Computed values

ZnCu5Au4, (100)-oriented slab, thickness t ≈ 13 Å (ordered-cell indices), Ag substitution at the outermost Au sites by WC -> E_vac − E_F 4.27 eV
MoTa4, (100)-oriented slab, around 11 Å thick, {210} surface in the parent cubic setting by HISS -> E_vac − E_F 4.10 eV
CuAuSi (F-43m, cubic), (110) facet, film 8.1 angstroms in thickness by hybrid DFT (HSE06) (remark: doubtful) -> E_vac − E_F 4.64 eV
RhCa8 (Fm-3m, cubic), (111) facet, film 19.1 angstroms in thickness by DFT-PBEsol -> E_vac − E_F 2.81 eV
Pd2La2Mg3 (C2/m, monoclinic), (100) facet, film 14.4 angstroms in thickness by hybrid DFT (HSE06) -> E_vac − E_F 2.89 eV
Pt3CoFe2, (010)-oriented slab, t_film ≈ 11 Å, surface ∥ parent {110}_tet, Ru replacing the outermost Fe by DFT-PBEsol -> E_vac − E_F 5.22 eV
Ag2HfCl6, Pb substituting for Ag in a sheet, 1 in 8 by r2SCAN+rVV10 -> E_vac − E_F 3.87 eV
Zn9Sc2Ca (C2/m, monoclinic), (100) facet, film 12.8 angstroms in thickness by SG4 -> E_vac − E_F 3.78 eV